DFT results

* water-induced rupture of the Ge–Ge bond in the model germanium cluster GeH(GeH₃)(OH)-GeH₃ with the aid of NH₃ in aqueous medium, 3 additional explicit water molecules, 1 M etchant, associative mechanism: ωB97M-V/SMD//B3LYP-D4 (remark: this method missed its lab check) electronic energy of the exit-channel complex relative to the separated-reactant asymptote -32.7 kJ mol⁻¹
* aqueous cleavage of the Si-O bond of Si-OH at a corner of the cube Si8O12, whose other corners bear H (a cluster model of SiO2) by HF2⁻, 3 additional explicit water molecules, 1 M etchant, associative mechanism: ωB97M-V/SMD//B3LYP-D4 (remark: this method missed its lab check) electronic energy of the exit-channel complex relative to the separated-reactant asymptote -29.3 kJ mol⁻¹
* reaction GeH₃-OH + F⁻ (Ge–O cleavage, aq), 3 additional explicit water molecules, 1 M etchant, associative mechanism: ωB97M-V/SMD//B3LYP-D4 (remark: this method missed its lab check) electronic energy of the exit-channel complex relative to the separated-reactant asymptote 32.6 kJ mol⁻¹
* Ge–O bond cleavage in Ge(OH)-OGeOH (a cluster model of GeO) by HF together with H₃O⁺ in aqueous solution, associative mechanism, 3 additional explicit waters, preformed etchant complex at 1 mol/L: ωB97M-V/SMD//B3LYP-D4 (remark: this method missed its lab check) electronic energy of the exit-channel complex relative to the separated-reactant asymptote -117.6 kJ mol⁻¹
* H₃PO₄-mediated Ga–P bond scission in the GaP model cluster Ga(OH)₂(H₂O)-PH₂ in water, 4 additional explicit water molecules, 1 M etchant, pathway in which the metal first binds the incoming group: ωB97M-V/SMD//B3LYP-D4 (remark: this method missed its lab check; includes the metal's uptake of water; the metal may hold too few waters) electronic energy of the exit-channel complex relative to the separated-reactant asymptote -95.9 kJ mol⁻¹
* aqueous cleavage of the Si-O bond of Si(OH)2-O in the ring Si(OH)2O(SiH2O)3 (a cluster model of SiO2) by two HF, associative mechanism, 3 additional explicit waters, preformed etchant complex at 1 mol/L: ωB97M-V/SMD//B3LYP-D4 (remark: this method missed its lab check) electronic energy of the exit-channel complex relative to the separated-reactant asymptote -50.0 kJ mol⁻¹
* H₃O⁺-assisted hydrolysis of Si(OH)₃–GeH₃ (a cluster mimicking SiGe) at the Si–Ge bond in water, 3 additional explicit water molecules, 1 M etchant, associative mechanism: ωB97M-V/SMD//B3LYP-D4 (remark: this method missed its lab check; probably too high, as the hydronium must stay beside the bond) electronic energy of the exit-channel complex relative to the separated-reactant asymptote -120.3 kJ mol⁻¹
* the aqueous cleavage of the Si-O bond of Si(CH3)2-O in the ring Si(CH3)2O(SiH2O) (a cluster model of a low-k organosilicate) by water (helped by H3PO4), 3 further explicit waters, etchant at 1 mol/L, associative path: ωB97M-V/SMD//B3LYP-D4 (remark: this method missed its lab check; a structure keeps a stray imaginary mode) electronic energy of the exit-channel complex relative to the separated-reactant asymptote -132.0 kJ mol⁻¹
* the aqueous cleavage of the Hf-O bond of HfF3-OHf(OH)3 (a cluster model of HfO2) by HF2⁻, 3 further explicit waters, etchant at 1 mol/L, a path on which the metal first binds the new group: ωB97M-V/SMD//B3LYP-D4 (remark: this method missed its lab check; includes the metal's uptake of water; the metal may hold too few waters; forms with a further bridge, which can be much lower, were left out) electronic energy of the exit-channel complex relative to the separated-reactant asymptote -273.9 kJ mol⁻¹
* oxidation of the Si–Ge bond in Si(OH)₃-GeH₃ (a cluster model of SiGe) by aqueous H₂O₂ in the presence of F⁻, 3 additional explicit water molecules, 1 M preassociated etchant, stepwise oxidation: ωB97M-V/SMD//B3LYP-D4 (remark: this method missed its lab check) electronic energy of the exit-channel complex relative to the separated-reactant asymptote -532.4 kJ mol⁻¹
* the aqueous cleavage of the Ge-Ge bond of Ge(GeH3)(OH)2-GeH3 (a cluster model of germanium) by OH⁻, 6 further explicit waters, etchant at 1 mol/L, associative path: ωB97M-V/SMD//B3LYP-D4 (remark: this method missed its lab check) electronic energy of the exit-channel complex relative to the separated-reactant asymptote -68.3 kJ mol⁻¹
* Si-Si scission by HF(aq) (Si model cluster: Si(OH)₃-Si(SiH₃)₃), 3 additional explicit water molecules, 1 M etchant, associative mechanism: ωB97M-V/SMD//B3LYP-D4 (remark: this method missed its lab check) electronic energy of the exit-channel complex relative to the separated-reactant asymptote -155.9 kJ mol⁻¹